Calculated properties

tetragonal (P42/nmc) Hf0.75Zr0.25O2 with uncompensated vacancies on 6.25% of the O sites, stress-free, one quasi-random Hf24Zr8O60 cell | r2SCAN+rVV10 (remark: not checked against measurements; the cell is held, and may deform if free) | direction-averaged optical permittivity 5.80
tetragonal (P42/nmc) HfO2 with Te on 6.25% of the cation sites, stress-free, one quasi-random Hf30Te2O64 cell | DFT (LDA) (remark: not checked against measurements; the tetragonal cell is distorted, and is tetragonal only on average) | direction-averaged optical permittivity 5.33
Dy-doped polar orthorhombic Hf₀.₅Zr₀.₅O₂ (Pca2₁) with Dy on 18.8% of cation sites and charge-compensating vacancies on 4.69% of O sites, zero pressure, one Hf₁₃Zr₁₃Dy₆O₆₁ SQS | DFT-HSE06 (remark: not checked against measurements; the polar phase is strongly distorted; a more distorted form of the stress-free polar phase is lower) | direction-averaged optical permittivity 4.36
Pca2₁ Hf₀.₅Zr₀.₅O₂ with Gd on 12.5% and Ta on 12.5% of the cation sites, zero pressure, one Hf₁₂Zr₁₂Gd₄Ta₄O₆₄ SQS | DFT-r2SCAN (remark: not checked against measurements) | direction-averaged optical permittivity 4.90
t-HfO₂:Ba (P42/nmc) with 9.38% Ba on the cation sublattice and 4.69% charge-compensating V_O on the O sublattice, zero pressure, one Hf₂₉Ba₃O₆₁ SQS | DFT-r2SCAN (remark: not checked against measurements; the tetragonal cell is distorted, and is tetragonal only on average) | direction-averaged optical permittivity 4.60
t-Hf₀.₅Zr₀.₅O₂:Y (P42/nmc) with 12.5% Y on the cation sublattice and 3.12% charge-compensating V_O on the O sublattice, coherent with the (001) plane of the polar phase at +2% biaxial strain, in its own most stable orientation, one SQS supercell (Hf₁₄Zr₁₄Y₄O₆₂) | DFT-r2SCAN (remark: not checked against measurements; the tetragonal cell is distorted, and is tetragonal only on average) | direction-averaged optical permittivity 4.66
tungsten-doped monoclinic Hf₀.₅Zr₀.₅O₂, S.G. P21/c, cation-site fractions 6.25% W and 3.12% compensating vacancies, zero pressure, one Zr₁₅Hf₁₄W₂O₆₄ SQS | DFT-r2SCAN (remark: not checked against measurements) | direction-averaged optical permittivity 4.80
Sc-doped polar orthorhombic ZrO₂ (Pca2₁) with Sc on 6.25% of cation sites and charge-compensating vacancies on 1.56% of O sites, zero pressure, one Zr₃₀Sc₂O₆₃ SQS | DFT-PBEsol (remark: not checked against measurements) | direction-averaged optical permittivity 5.45
tetragonal (P42/nmc) Hf₀.₅Zr₀.₅O₂ co-doped with Y on 6.25% and Ce on 3.12% of the cation sites, with compensating vacancies on 1.56% of the O sites, zero pressure, one Zr₁₅Hf₁₄Y₂CeO₆₃ SQS | DFT-PBEsol (remark: not checked against measurements) | direction-averaged optical permittivity 5.40
anion-doped polar o-HfO₂ with 3.12% of the anion sites occupied by N and 1.56% of the O sites vacant as charge compensation, fully relaxed Hf₃₂O₆₁N₂ supercell | DFT-r2SCAN (remark: not checked against measurements) | direction-averaged optical permittivity 4.78
t-phase ZrO₂ (space group P42/nmc) with 6.25 cation% Ge, coherent with the (111) plane of the polar phase at -3% biaxial strain, in its own most stable orientation, one SQS supercell (Zr₃₀Ge₂O₆₄) | DFT (LDA) (remark: not checked against measurements) | direction-averaged optical permittivity 5.43
t-Hf₀.₅Zr₀.₅O₂:Ga (P42/nmc) with 12.5% Ga on the cation sublattice and 3.12% charge-compensating V_O on the O sublattice, coherent with the (001) plane of the polar phase at +2% biaxial strain, in its own most stable orientation, one SQS supercell (Hf₁₄Zr₁₄Ga₄O₆₂) | DFT-r2SCAN (remark: not checked against measurements; the tetragonal cell is distorted, and is tetragonal only on average) | direction-averaged optical permittivity 4.63
t-phase ZrO₂ (space group P42/nmc) with 12.5 cation% Sn, zero pressure, one Zr₂₈Sn₄O₆₄ SQS | r2SCAN+rVV10 (remark: not checked against measurements) | direction-averaged optical permittivity 4.99
t-HfO₂:Ca (P42/nmc) with 3.12% Ca on the cation sublattice and 1.56% charge-compensating V_O on the O sublattice, coherent with the (111) plane of the polar phase at +2% biaxial strain, in its own most stable orientation, one SQS supercell (Hf₃₁CaO₆₃) | r2SCAN+rVV10 (remark: not checked against measurements; the tetragonal cell is distorted, and is tetragonal only on average) | direction-averaged optical permittivity 4.65
polar orthorhombic (Pca21) Hf0.25Zr0.75O2 with Sr on 3.12% of the cation sites and compensating vacancies on 1.56% of the O sites, stress-free, one quasi-random Zr24Hf7SrO63 cell | DFT (LDA) (remark: not checked against measurements) | direction-averaged optical permittivity 5.36
t-Hf₀.₅Zr₀.₅O₂:Mg (P42/nmc) with 6.25% Mg on the cation sublattice and 3.12% charge-compensating V_O on the O sublattice, zero pressure, one Hf₁₅Zr₁₅Mg₂O₆₂ SQS | DFT-HSE06 (remark: not checked against measurements; the tetragonal cell is distorted, and is tetragonal only on average) | direction-averaged optical permittivity 4.44
cation–anion codoped Pca2₁ ZrO₂ (Ta on 12.5% of cation sites, N on 6.25% of anion sites), zero pressure, one Zr₂₈Ta₄O₆₀N₄ SQS | r2SCAN+rVV10 (remark: not checked against measurements) | direction-averaged optical permittivity 5.39
lead-doped Hf₀.₅Zr₀.₅O₂, monoclinic P21/c polymorph, 9.38% cation-site substitution, 4.69% of O sites vacant as compensation, zero pressure, one Zr₁₅Hf₁₄Pb₃O₆₁ SQS | r2SCAN+rVV10 (remark: not checked against measurements) | direction-averaged optical permittivity 4.88
HfO₂ in the tetragonal P42/nmc phase with 3.12% lanthanum and 3.12% niobium substitution on the cation sublattice, zero pressure, one Hf₃₀LaNbO₆₄ SQS | DFT (LDA) (remark: not checked against measurements; the tetragonal cell is distorted, and is tetragonal only on average) | direction-averaged optical permittivity 5.19
t-Hf₀.₅Zr₀.₅O₂:Ba (P42/nmc) with 6.25% Ba on the cation sublattice and 3.12% charge-compensating V_O on the O sublattice, coherent with the (001) plane of the polar phase at +2% biaxial strain, in its own most stable orientation, one SQS supercell (Hf₁₅Zr₁₅Ba₂O₆₂) | DFT-PBEsol (remark: not checked against measurements; the tetragonal cell is distorted, and is tetragonal only on average) | direction-averaged optical permittivity 5.19
La,Al-codoped polar orthorhombic (Pca2_1) Hf₀.₅Zr₀.₅O₂ with La on 6.25% and Al on 6.25% of the cation sites and compensating vacancies on 3.12% of the O sites, zero pressure, one Hf₁₄Zr₁₄La₂Al₂O₆₂ SQS | DFT (LDA) (remark: not checked against measurements; the polar phase is strongly distorted) | direction-averaged optical permittivity 5.15
Y,Ge-codoped polar orthorhombic (Pca2_1) Hf₀.₅Zr₀.₅O₂ with Y on 6.25% and Ge on 3.12% of the cation sites and compensating vacancies on 1.56% of the O sites, zero pressure, one Zr₁₅Hf₁₄Y₂GeO₆₃ SQS | r2SCAN+rVV10 (remark: not checked against measurements) | direction-averaged optical permittivity 4.80
tetragonal (P42/nmc) HfO2 with Si on 6.25% of the cation sites, clamped to the polar phase's (001) plane at -3% biaxial strain, in its own lowest orientation, one quasi-random Hf30Si2O64 cell | r2SCAN+rVV10 (remark: not checked against measurements; the tetragonal cell is distorted, and is tetragonal only on average) | direction-averaged optical permittivity 4.61
tetragonal (P42/nmc) ZrO2 with Mg on 3.12% of the cation sites and Nb on 6.25% of the cation sites, stress-free, one quasi-random Zr29Nb2MgO64 cell | r2SCAN+rVV10 (remark: not checked against measurements) | direction-averaged optical permittivity 5.12
polar orthorhombic (Pca21) Hf0.25Zr0.75O2 with Ba on 6.25% of the cation sites and compensating vacancies on 3.12% of the O sites, stress-free, one quasi-random Zr23Hf7Ba2O62 cell | DFT-PBEsol (remark: not checked against measurements) | direction-averaged optical permittivity 5.35
tetragonal (P42/nmc) Hf₀.₅Zr₀.₅O₂ co-doped with La on 3.12% and Al on 3.12% of the cation sites, with compensating vacancies on 1.56% of the O sites, zero pressure, one Hf₁₅Zr₁₅LaAlO₆₃ SQS | DFT-HSE06 (remark: not checked against measurements; the tetragonal cell is distorted, and is tetragonal only on average; the cell is held, and may deform if free) | direction-averaged optical permittivity 4.54
t-HfO₂:Sc (P42/nmc) with 6.25% Sc on the cation sublattice and 1.56% charge-compensating V_O on the O sublattice, coherent with the (001) plane of the polar phase at 0% biaxial strain, in its own most stable orientation, one SQS supercell (Hf₃₀Sc₂O₆₃) | DFT-r2SCAN (remark: not checked against measurements; the tetragonal cell is distorted, and is tetragonal only on average) | direction-averaged optical permittivity 4.65
t-phase ZrO₂ (space group P42/nmc) with 3.12 cation% Ce, zero pressure, one Zr₃₁CeO₆₄ SQS | DFT (LDA) (remark: not checked against measurements) | direction-averaged optical permittivity 5.68
Pca2₁ HfO₂ with Al on 12.5% and Nb on 12.5% of the cation sites, zero pressure, one Hf₂₄Al₄Nb₄O₆₄ SQS | DFT (LDA) (remark: not checked against measurements) | direction-averaged optical permittivity 5.26
t-phase Hf₀.₅Zr₀.₅O₂ (space group P42/nmc) with 6.25 cation% Si, coherent with the (111) plane of the polar phase at +1% biaxial strain, in its own most stable orientation, one SQS supercell (Hf₁₅Zr₁₅Si₂O₆₄) | DFT (LDA) (remark: not checked against measurements; the tetragonal cell is distorted, and is tetragonal only on average) | direction-averaged optical permittivity 5.20
(La, Nb) co-doped monoclinic ZrO₂ (P21/c) with 6.25% La and 6.25% Nb on the cation sites, zero pressure, one Zr₂₈La₂Nb₂O₆₄ SQS | DFT-r2SCAN (remark: not checked against measurements) | direction-averaged optical permittivity 4.92
t-HfO₂:Dy (P42/nmc) with 18.8% Dy on the cation sublattice and 4.69% charge-compensating V_O on the O sublattice, zero pressure, one Hf₂₆Dy₆O₆₁ SQS | DFT-HSE06 (remark: not checked against measurements; the tetragonal cell is distorted, and is tetragonal only on average; nearer to cubic than to tetragonal) | direction-averaged optical permittivity 4.31